DFT results

When Ga9Rh2Sc3 (Immm, No. 71) is calculated with r2SCAN, the ε′(633 nm) is 6.9 and the optical dielectric constant (imaginary part, 633 nm) is 28. When GaPdRuZr (I-4m2, No. 119) is calculated with r2SCAN, the ε′(633 nm) is 9.2 and the optical dielectric constant (imaginary part, 633 nm) is 21. When Sn4GaPd3Ba2 (P-4m2, No. 115) is calculated with r2SCAN, the ε′(633 nm) is -10 and the optical dielectric constant (imaginary part, 633 nm) is 13. When Ti3Nb2Rh (Cmmm) is calculated with r2SCAN, the ε′(633 nm) is -4.2 and the optical dielectric constant (imaginary part, 633 nm) is 28. We ran r2SCAN on Au4Nb5Si4 (I4/m, No. 87) and found that its ε′(633 nm) is 3.8 and its optical dielectric constant (imaginary part, 633 nm) is 20. When MgHfCo4 (F-43m) is calculated with r2SCAN, the ε′(633 nm) is -7.1 and the optical dielectric constant (imaginary part, 633 nm) is 22. When ZrSiS (zirconium silicon sulfide) (P4/nmm, No. 129) is calculated with r2SCAN, the ε′(633 nm) is 11 and the optical dielectric constant (imaginary part, 633 nm) is 13. When RuNiCaAs2 (I-4m2, No. 119) is calculated with r2SCAN, the ε′(633 nm) is -0.18 and the optical dielectric constant (imaginary part, 633 nm) is 15. We ran r2SCAN on Au4Sb (Imma, No. 74) and found that its ε′(633 nm) is -8.7 and its optical dielectric constant (imaginary part, 633 nm) is 23. We ran r2SCAN on Mg3Pd4Pt3P2 (Cmmm) and found that its ε′(633 nm) is -8.3 and its optical dielectric constant (imaginary part, 633 nm) is 23. When RuUH5 (Immm, No. 71) is calculated with r2SCAN, the ε′(633 nm) is 6.5 and the optical dielectric constant (imaginary part, 633 nm) is 4.0. We ran r2SCAN on Ga2Zn3Ag2 (C2/m, No. 12) and found that its ε′(633 nm) is -25 and its optical dielectric constant (imaginary part, 633 nm) is 22. When Sc4CuAg (F-43m) is calculated with r2SCAN, the ε′(633 nm) is -1.4 and the optical dielectric constant (imaginary part, 633 nm) is 23. We ran r2SCAN on fcc neodymium and found that its ε′(633 nm) is -9.4 and its optical dielectric constant (imaginary part, 633 nm) is 17. We ran r2SCAN on Ni4AlGe3 (Cm) and found that its ε′(633 nm) is -0.82 and its optical dielectric constant (imaginary part, 633 nm) is 18. When Al2ZnCu4Sc (R-3m, No. 166) is calculated with r2SCAN, the ε′(633 nm) is -5.7 and the optical dielectric constant (imaginary part, 633 nm) is 15.